First-principles data

amorphous SiO2 with 4.1 OH per nm², reaction C4H11O2Si* + H* → C4H10 + H2O2Si* at a full inhibitor layer of butyltrihydroxysilane (bound by Si(nBu)(OH)3 + H* → SiC4H11O2* + H2O; 2.8 per nm²), 1.45 nm² cell; rev-vdW-DF2//r²SCAN+rVV10 (remark: r2SCAN+rVV10 missed its lab check on layers' densities and losses; a higher saddle may lie on the way; one patch of a glass that a learned potential made; the slab has a lower form); activation barrier 2.58 eV
H/Si(001)-(2×1) with ε∥ = −1.5%, reaction H* + H* → H2(g) (recombinative desorption; both atoms leave one Si atom) with both atoms from the first of two neighbouring top atoms that aren't dimerised (SiH-H and SiH-H), in-plane supercell area 2.29 nm²; ωB97M-V//r²SCAN+rVV10 with a CCSD(T) cluster correction (remark: r2SCAN+rVV10 missed its lab check on barriers; a higher saddle may lie on the way); activation energy 2.21 eV; E_a,rev (from adsorbed products) 0.41 eV